| Compound | Symmetry | Case | Functional | Result |
|---|---|---|---|---|
| tetragonal YAgTe2 | P-421m | under uniaxial strain of -2% in the [110] direction | MACE-MPA-0 (machine-learned potential) | strain energy E_s 2.363 meV atom⁻¹; axial stress under uniaxial loading (tensile positive) -1.282 GPa |
| tetragonal WMo4 | I4/m | (100) plane strained biaxially by +1% | EAM (force field) | strain energy E_s 4.752 meV atom⁻¹; average in-plane stress (tensile positive) 4.762 GPa |
| WMo | Pmmm | -4.5% biaxial strain in the (100) plane, other dimensions held | EAM (force field) | strain energy E_s 145.1 meV atom⁻¹; average in-plane stress (tensile positive) -34.85 GPa |
| rhombohedral Ga3AlN4 | R-3m | (0001) plane strained biaxially by -0.75% | GFN1-xTB (tight binding) | strain energy E_s 0.850 meV atom⁻¹; average in-plane stress (tensile positive) -1.736 GPa |
| rhombohedral CoNiSi4 | R-3m | (10-10) plane strained biaxially by +3% | GFN1-xTB (tight binding) | strain energy E_s 10.38 meV atom⁻¹; average in-plane stress (tensile positive) 3.525 GPa |
| Ti3Rh5 | Pbam | +1.12% shear strain between [100] and [001] | MACE-MPA-0 (machine-learned potential) | strain energy E_s 0.509 meV atom⁻¹; shear stress τ 0.995 GPa |
| SnSiGe2 | I-42d | +2% uniaxial strain along [001], other dimensions held | GFN1-xTB (tight binding) | strain energy E_s 3.258 meV atom⁻¹; axial stress under uniaxial loading (tensile positive) 2.049 GPa |
| NiAl | R-3m | +4.5% biaxial strain in the (0001) plane | SevenNet-l3i5 (machine-learned potential) | strain energy E_s 32.54 meV atom⁻¹; average in-plane stress (tensile positive) 7.885 GPa |
| orthorhombic InGaAsBi | Pmm2 | (100) plane strained biaxially by -1.2% | DFT-PBE | strain energy E_s 2.144 meV atom⁻¹; average in-plane stress (tensile positive) -0.949 GPa |
| trigonal Cd4Se3Te | P3m1 | (0001) plane strained biaxially by -1.2% | PET-OMAD-S (machine-learned potential) | strain energy E_s 2.118 meV atom⁻¹; average in-plane stress (tensile positive) -0.976 GPa |
| orthorhombic CoB | Pnma | (001) in-plane biaxial strain of +1.6%, no out-of-plane cell relaxation | PET-MAD-S 1.6 (machine-learned potential) | strain energy E_s 7.372 meV atom⁻¹; average in-plane stress (tensile positive) 9.461 GPa |
| C | - | sheet, -1.5% biaxial strain in its plane | PET-OMat-S (machine-learned potential) | strain energy E_s 15.50 meV atom⁻¹; avg. in-plane σ_2D (tension > 0) -6.492 N/m |
| rhombohedral GaAl3PAs3 | R3m | (0001) plane strained biaxially by +1% | PET-MAD-S 1.6 (machine-learned potential) | strain energy E_s 2.244 meV atom⁻¹; average in-plane stress (tensile positive) 1.566 GPa |
| ZrSn4S8Se2 | P3m1 | +1.5% biaxial strain in the (0001) plane | PET-OMat-S+D3(BJ) (machine-learned potential) | strain energy E_s 4.611 meV atom⁻¹; average in-plane stress (tensile positive) 2.022 GPa |
| ZrSSe | - | two-dimensional crystal, +1% in-plane biaxial strain | SevenNet-l3i5+D3(BJ) (machine-learned potential) | strain energy E_s 1.950 meV atom⁻¹; avg. in-plane σ_2D (tension > 0) 0.773 N/m |
| orthorhombic NaBF4 | - | +3.6% [010]/[001] shear strain | DFT-PBEsol | strain energy E_s 0.680 meV atom⁻¹; shear stress τ 0.487 GPa |